## elementary step MoBr4* + * → MoBr3* + Br* on Mo(110)
harmonic transition-state theory on r²SCAN+rVV10//rev-vdW-DF2 results
remark: the same calculation in rev-vdW-DF2 missed its lab check on barriers; the path may rise further; it probably has a faster way to split; only an estimate, as no saddle converged; a reactant or product has no intact minimum; further bonds break past the saddle
log10 of the forward rate constant in s⁻¹ at 200 °C: 12.1
log10 of the forward rate constant in s⁻¹ at 300 °C: 12.1
log10 of the forward rate constant in s⁻¹ at 400 °C: 12.1
log10 of the reaction probability per gas-surface collision at 300 °C: 0.0

## Pt_Se defect in a free-standing 2H-WSe2 monolayer
rev-vdW-DF2 results
remark: a lower bound, as the guest's own compounds aren't counted; not checked against measurements
formation energy at q = 0 under tungsten-rich conditions with face-centered cubic platinum as the Pt source: 1.89 eV
formation energy at q = 0 under selenium-rich conditions with face-centered cubic platinum as the Pt source: 2.63 eV

## amorphous SiO2 with 4.1×10¹⁴ OH/cm², reaction Ru(chd)(CO)3 → Ru(chd)(CO)2* + CO (Ru(chd)(CO)3 = tricarbonyl(1,3-cyclohexadiene)ruthenium) at a full inhibitor layer of acetic acid (bound by AcOH + OH* → C2H3O2* + H2O; 3.4 per nm²), supercell area 1.45 nm², p_gas = 10 Pa
transition-state theory on ωB97M-V//r²SCAN+rVV10 results
remark: not checked against measurements; one patch of a glass that a learned potential made; the slab has a lower form; with estimated vibrations
log10 of the net turnover frequency in s⁻¹ at 150 °C, neglecting competing reactions: -9.1
log10 of the net turnover frequency in s⁻¹ at 250 °C, neglecting competing reactions: -7.4
log10 of the net turnover frequency in s⁻¹ at 350 °C, neglecting competing reactions: -6.2

## atomistic model 2 of a layer of SiO2 on top of Si3N4, N atom (bonded to 2 Si at 1.66 to 1.68 Å with an angle of 88°; 0.0 Å from the defect's centre; 1.3 Å into the amorphous Si3N4 from the interface) at an N dangling bond (backed by two Si) (charge -1; 1.3 Å into the amorphous Si3N4 from the interface) in a stack
HSE06 results
remark: one small model of the interface
IAO-derived net atomic charge q(N) in the ground state: -1.16 e

## beta-Si3N4, Si-site Sb, 1E20 defects/cm3 of charge -1, Sb shifted off its lattice site (interstitial-like, adjacent vacancy), phonon scattering by carriers not included
r²SCAN + T-matrix and Boltzmann transport results
remark: this method missed its lab check on dopants that give free carriers; the defect's scattering is probably a little low; this method makes the pure crystal's conductivity far too high
phonon thermal conductivity normal to the c-axis at 300 K: 51.3 W/m·K
lattice contribution to the thermal conductivity in the c direction at 300 K: 90.0 W/m·K

## ZB InAs, In-site Si
r²SCAN+rVV10 with HSE06 band edges results
remark: this method missed its lab check
q_max (stable charge states): 1 e
lowest thermodynamically stable charge state: 0.00 e

## ordered Hf0.5Zr0.5O2 (Pc), O–H defect pair (O_i–H_i), polar orthorhombic phase, Hf and Zr in alternate (001) planes, charge 0, spin 1/2, about C1 symmetry, nucleus: Hf with 8 O at 2.10 to 2.64 Å, 2.13 Å from the atom with the most spin
DD-PBE0 on HSE06 geometries results
remark: this charge is never the stable one
spin density integrated over the atom's Voronoi cell: -0.001 electrons

## gaseous CuI2
PBE0-D3(BJ) results
remark: spin-orbit coupling is treated only roughly
total dipole moment: 0.00 D
HOMO eigenvalue: -7.59 eV
theoretical ε_LUMO − ε_HOMO: 1.88 eV
zero-point energy (ZPE): 3.6 kJ/mol
entropy at 298 K and standard pressure: 316 J/(mol K)
wavenumber of the strongest IR-active mode in the harmonic approximation: 332 cm^-1

## gas-phase ion-pair formation e⁻ + InMe(nPr) → InMe⁻ + nPr⁺ (rearranged) + e⁻
ωB97M-V//ωB97X-D3(BJ) results
remark: not checked against measurements
reaction threshold energy from thermochemistry at 0 K: 7.91 eV

## zinc-blende Ge0.5Si0.5, Si-site As
HSE06 results
remark: this method missed its lab check
q_max (stable charge states): 1 e
lowest thermodynamically stable charge state: 0.00 e

## W (Im-3m), under uniaxial tension along [210], all other stress components relaxed
r2SCAN results
remark: not checked against measurements
engineering strain corresponding to the ideal tensile strength: 12.5 %

## the gas-phase dissociation Fe(C4H6)(CO)3 → Fe(CO)3 + 1,3-C4H6, ligand: butadiene
PBE0-D3(BJ)//ωB97X-D3(BJ) results
remark: not checked against measurements; the double hybrid and the other functionals disagree
bond dissociation energy at 0 K: 2.29 eV

## L21 Cu2ScAl, structure optimized with r2SCAN
LAK results
ρλ at constant λ: 12.9 ×10⁻¹⁶ Ω m²

## NiAl (Pm-3m), vacancy-mediated Cu diffusion, on the Al sublattice, in a pair with one Al vacancy
PBEsol on r²SCAN geometries results
remark: not checked against measurements; activation energies built on it missed their lab check
migration barrier in all three dimensions: 2.47 eV
highest transition-state energy among the impurity hops, referenced to the ground-state impurity–vacancy complex: 2.47 eV

## amorphous HfO2 with 6.7 OH per nm², GeH4 adsorbed, 1.19 nm² cell, gas at 10 Pa
transition-state theory on optB88-vdW//r²SCAN+rVV10 results
remark: not checked against measurements; one patch of a glass that a learned potential made
log10 of the equilibrium site occupancy (fraction of sites) by the intact molecule at 250 °C, neglecting reactions: -6.4

## short-circuited Al(111)/wurtzite Al0.67Sc0.33N(0001)/Al(111) capacitor, 8 cation planes thick, ordered alloy with zigzag chains of the rarer cation, fcc Al strained to fit the film, abrupt single-domain model, with 1/3 N removed for each outermost cation at its top interface, polarized toward the top interface
PBEsol on r²SCAN+rVV10 geometries results
remark: not checked against measurements; an electrode reconstructed; an electrode reconstructed in the reference capacitor
ΔΦBn (top interface, vs. stoichiometric interface): -0.56 eV

## exchange reaction SiHCl3(g) + SiH2I2(g) → SiHCl2I(g) + SiH2ClI(g)
transition-state theory with Eckart tunneling on ωB97M-V//ωB97X-D3(BJ) results
remark: not checked against measurements
log10 of the bimolecular rate constant in cm³/(molecule·s) at 100 °C (high-pressure limit): -38.4
log10 of the bimolecular rate constant in cm³/(molecule·s) at 200 °C (high-pressure limit): -33.4
log10 of the bimolecular rate constant in cm³/(molecule·s) at 300 °C (high-pressure limit): -30.1
log10 of the bimolecular rate constant in cm³/(molecule·s) at 400 °C (high-pressure limit): -27.8

## fluorinated hexagonal La2O3(0001), with 15.0 F per nm²
r²SCAN on r²SCAN+rVV10 geometries results
remark: one of several forms of this termination; the surface is metastable, as it has a lower form
optical dielectric constant ε∞ at the center of a thin slab, perpendicular to the surface: 4.2

## prereaction complex for the ligand exchange RhCl(CO)2(g) + Zn(C2H5)2(g) → Rh(C2H5)(CO)2(g) + Zn(C2H5)Cl(g), singlet spin state
ωB97X-D3(BJ) results
Rh-Cl internuclear distance for the bond broken in going from reactants to products: 2.32 Å
Mayer bond index of the Rh-Cl bond that the reaction cleaves: 0.66
Zn-C internuclear distance for the bond broken in going from reactants to products: 1.98 Å
Mayer bond index of the Zn-C bond that the reaction cleaves: 0.90
Rh-C bond distance (bond that forms during the reaction): 3.58 Å
Mayer bond order of the Rh–C bond formed in the reaction: 0.00

## asymmetric 26.5° grain boundary (7 -12 4)/(-13 -6 2) (Σ19) in fluorite CoSi2
r²SCAN + Landauer transport results
remark: this method missed its lab check on pure metals' clean boundaries; a form of nearly equal energy has another resistance
resistance-area product: 1.86 fΩ m²
R̄ (incident from (7 -12 4) grain): 60.2 %
R̄ (incident from (-13 -6 2) grain): 59.8 %
Landauer conductance per unit area: 0.3235 ×10¹⁵ S/m²

## layered hexagonal (held flat) AlN with Mg on 8.33% of the cation sites and Zr on 8.33% of the cation sites, stress-free, one quasi-random Al40Mg4Zr4N48 cell
LDA results
remark: not checked against measurements
lattice parameter a: 3.335 Å
lattice constant c: 4.193 Å

## diamond-cubic Ge (Fd-3m), H–vacancy defect pair (H_i–V_Ge), net magnetization 1 μB (q = -2), 0 μB (q = -3)
r2SCAN results
remark: less sure for a partly filled level; one charge would lose its carrier to a band; depends on the cell's size
configuration coordinate displacement ΔQ for the -2/-3 transition: 1.31 amu^½ Å
maximum displacement of any atom between the q = -2 and q = -3 geometries: 0.05 Å

## bixbyite In2O3 (Ia-3), Ge on In's site next to interstitial F, charge +1, spin 1/2, on the In site with 6 O at a mean 2.18 Å, about C1 symmetry, nucleus: F with 2 In at 2.10 to 2.14 Å and 1 O at 2.34 Å, part of the defect, 2.34 Å from the atom with the most spin
PBEsol on HSE06 geometries results
remark: a lower, rearranged state exists
spin density integrated over the atom's Voronoi cell: 0.067 electrons

## elementary step C2H5* → CH3CH* + H* on the N-terminated (10-11) surface of ε-phase TaN
RPBE//rev-vdW-DF2 results
forward barrier Ea,fwd, referenced to the adsorbed reactant: 0.70 eV

## amorphous 5:1:6 indium-gallium-zinc oxide, O atom (bonded to 1 In and 3 Zn; 3.46 Å from the defect) at an O vacancy holding one H (charge -1; as H on metal; the missing O was bonded to 2 In and 2 Zn; nearest metals Zn at 1.8 Å, In at 2.0 Å, Zn at 2.3 Å, In at 2.7 Å and In at 3.7 Å)
LAK on r²SCAN geometries results
remark: such values missed their lab check; a learned potential made the glass; it may ionize in a larger cell; metals trap two of the electrons, and in HSE06 such forms are almost never as stable as charge +1
nuclear quadrupole coupling constant C_Q of ¹⁷O: 2.87 MHz

## isolated neutral Ca–Cr diatomic system, lowest electronic state found, head-on collision, vs. center-of-mass energy
scalar-relativistic PBE0 results
remark: not checked against measurements
r_min at 1000 eV: 0.4888 Å
r_min at 3000 eV: 0.3272 Å

## breaking of the Si-Ge bond in a cluster model of SiGe, SiH3-GeH3, on reaction with HF in the aqueous phase, 3 additional explicit H₂O, etchant at 1 mol L⁻¹, alternative pathway (associative) rather than the lowest found
r²SCAN-D4/SMD//B3LYP-D4 results
remark: this method missed its lab check; rough, as a constrained structure stands in for a saddle; ωB97M-V's barriers for Ge and SiGe are far above those from measured etch rates
Gibbs free energy barrier at 25 °C (largest rise from the reactants or any preceding minimum): 86.9 kJ/mol

## reaction Pt(CH3)3Cp(g) + 2 H2(g) → Pt(s) + CpH(g) + 3 CH4(g)
ωB97M(2) with measured sublimation enthalpies results
remark: the same calculation in ωB97M-V missed its lab check
ΔH_298K for the reaction: -3.21 eV

## Li_Ta substitutional defect in amorphous TaN, site average
PBEsol on r²SCAN geometries results
remark: not checked against measurements; a learned potential made the glass
substitutional formation energy referenced to bulk Li and bulk Ta: 0.51 eV

## clean Ta(110), ordered monolayer of the phosphonic acid C6H7O3P (R-PO(OH)2 → RPO3H* + ½ H2, R = phenyl), molecules packed at 3.72 per nm², 2 to a cell
r²SCAN+rVV10 on rev-vdW-DF2 geometries results
remark: this kind of calculation missed its lab check; such changes were mostly too negative
WF shift vs. uncoated substrate: -2.84 eV

## clean Ir(111) surface after uptake of 11.8 S atoms/nm², 0.76 nm² supercell
r²SCAN+rVV10 results
remark: a rebuilt layer, which a real surface needn't reach; from a provisional projection
pre-modification mean ICOHP of intact back bonds to Ir for lifted surface Ir coordinated by 4 added S: -1.57 eV
average ICOHP of the intact back bonds to Ir after modification, for a lifted surface Ir atom bonded to 4 added S: -0.86 eV

## amorphous In-Ga oxide (In:Ga = 3:1), O atom (bonded to 3 In and 1 Ga; 2.70 Å from the defect) at interstitial H (charge -1; as a hydroxyl; nearest metals In at 2.6 Å, Ga at 2.8 Å, Ga at 2.8 Å, In at 2.9 Å and Ga at 3.0 Å)
HSE06 on r²SCAN geometries results
remark: such values missed their lab check; a learned potential made the glass; it may ionize in a larger cell; metals trap two of the electrons, and in HSE06 such forms are almost never as stable as charge +1; the sign means little, as η is near 1
nuclear quadrupole coupling constant C_Q of ¹⁷O: 2.93 MHz